r²SCAN+rVV10 run on Ba₂BiGe₂ [P4/mbm, #127] finished: electric field gradient Vzz at Ba = 8.81 ×10²¹ V/m², EFG asymmetry parameter η at the Ba site = 0.06, Ba quadrupolar coupling constant CQ (absolute value) = 50.3 MHz, highest NQR transition frequency for Ba = 25.2 MHz, electric field gradient Vzz at Ge = -10.5 ×10²¹ V/m², EFG asymmetry parameter η at the Ge site = 0.68
r²SCAN+rVV10 run on BaBr₄LiTl [P2₁/m, #11] finished: electric field gradient Vzz at Ba = 6.10 ×10²¹ V/m², EFG asymmetry parameter η at the Ba site = 0.79, Ba quadrupolar coupling constant CQ (absolute value) = 34.8 MHz, highest NQR transition frequency for Ba = 19.1 MHz
r2SCAN run on Ir₃NiSi₂ [P-4m2, #115] finished: electric field gradient Vzz at Ni = 0.54 ×10²¹ V/m², EFG asymmetry parameter η at the Ni site = 0.00, Ni quadrupolar coupling constant CQ (absolute value) = 2.13 MHz, highest NQR transition frequency for Ni = 1.06 MHz, electric field gradient Vzz at Si = 0.92 ×10²¹ V/m², EFG asymmetry parameter η at the Si site = 0.76
r2SCAN run on Ca₅SnZn₄ [P4/mmm, #123] finished: electric field gradient Vzz at Sn = -14.5 ×10²¹ V/m², EFG asymmetry parameter η at the Sn site = 0.00
r2SCAN run on Ba₃Bi₂O₈ [R-3m, #166] finished: electric field gradient Vzz at Bi = -1.85 ×10²¹ V/m², EFG asymmetry parameter η at the Bi site = 0.00, Bi quadrupolar coupling constant CQ (absolute value) = 18.9 MHz, highest NQR transition frequency for Bi = 3.15 MHz
r²SCAN+rVV10 run on C₁₄H₁₈Cl₄MoN₂ [C2/m, #12] finished: electric field gradient Vzz at N = -4.69 ×10²¹ V/m², EFG asymmetry parameter η at the N site = 0.11, N quadrupolar coupling constant CQ (absolute value) = 2.32 MHz, highest NQR transition frequency for N = 1.80 MHz, electric field gradient Vzz at Mo = -16.5 ×10²¹ V/m², EFG asymmetry parameter η at the Mo site = 0.03
r²SCAN+rVV10 run on C₁₀H₇Cu₃I₂N₂S [C2/m, #12] finished: electric field gradient Vzz at N = -5.48 ×10²¹ V/m², EFG asymmetry parameter η at the N site = 0.24, N quadrupolar coupling constant CQ (absolute value) = 2.71 MHz, highest NQR transition frequency for N = 2.19 MHz, electric field gradient Vzz at S = 16.7 ×10²¹ V/m², EFG asymmetry parameter η at the S site = 0.02
r²SCAN+rVV10 run on ordered Cs₂RbSb₀.₅As₀.₅ [P-6m2, #187] finished: electric field gradient Vzz at Sb = 2.56 ×10²¹ V/m², EFG asymmetry parameter η at the Sb site = 0.00, Sb quadrupolar coupling constant CQ (absolute value) = 33.6 MHz, highest NQR transition frequency for Sb = 10.1 MHz, electric field gradient Vzz at As = -0.90 ×10²¹ V/m², EFG asymmetry parameter η at the As site = 0.00
r²SCAN+rVV10 run on Bi₂CaMgRa [Cmc2₁, #36] finished: electric field gradient Vzz at Mg = 0.84 ×10²¹ V/m², EFG asymmetry parameter η at the Mg site = 0.77, Mg quadrupolar coupling constant CQ (absolute value) = 4.04 MHz, highest NQR transition frequency for Mg = 1.11 MHz
r2SCAN run on In₂O₇Si₂ [Fd-3m, #227] finished: electric field gradient Vzz at In = -14.3 ×10²¹ V/m², EFG asymmetry parameter η at the In site = 0.00, In quadrupolar coupling constant CQ (absolute value) = 268 MHz, highest NQR transition frequency for In = 44.6 MHz, electric field gradient Vzz at Si = -0.056 ×10²¹ V/m², EFG asymmetry parameter η at the Si site = 0.00
r²SCAN+rVV10 run on CsTlBr2 [R-3m] finished: electric field gradient Vzz at Br = -0.43 ×10²¹ V/m², EFG asymmetry parameter η at the Br site = 0.00, Br quadrupolar coupling constant CQ (absolute value) = 3.24 MHz, highest NQR transition frequency for Br = 1.62 MHz
r²SCAN+U run on BaF₇WZn [P2₁/c, #14] finished: electric field gradient Vzz at Ba = -5.18 ×10²¹ V/m², EFG asymmetry parameter η at the Ba site = 0.91, Ba quadrupolar coupling constant CQ (absolute value) = 29.6 MHz, highest NQR transition frequency for Ba = 16.7 MHz, electric field gradient Vzz at Zn = -3.86 ×10²¹ V/m², EFG asymmetry parameter η at the Zn site = 0.37
r2SCAN run on FeNiPtV [I-4m2, #119] finished: electric field gradient Vzz at Ni = -2.07 ×10²¹ V/m², EFG asymmetry parameter η at the Ni site = 0.00, Ni quadrupolar coupling constant CQ (absolute value) = 8.11 MHz, highest NQR transition frequency for Ni = 4.06 MHz
r²SCAN+U+rVV10 run on Cu₂I₆Np [C2/m, #12] finished: electric field gradient Vzz at Cu = 0.99 ×10²¹ V/m², EFG asymmetry parameter η at the Cu site = 0.22, Cu quadrupolar coupling constant CQ (absolute value) = 5.26 MHz, highest NQR transition frequency for Cu = 2.65 MHz
r2SCAN run on B₁₂C₂Sc [Imma, #74] finished: electric field gradient Vzz at Sc = 1.41 ×10²¹ V/m², EFG asymmetry parameter η at the Sc site = 0.41, Sc quadrupolar coupling constant CQ (absolute value) = 7.49 MHz, highest NQR transition frequency for Sc = 1.58 MHz, electric field gradient Vzz at C = 2.56 ×10²¹ V/m², EFG asymmetry parameter η at the C site = 0.02
r2SCAN run on Ac₃Ga₅O₁₄Si [P3, #143] finished: electric field gradient Vzz at Ac = 21.2 ×10²¹ V/m², EFG asymmetry parameter η at the Ac site = 0.95, electric field gradient Vzz at Si = -1.70 ×10²¹ V/m², EFG asymmetry parameter η at the Si site = 0.00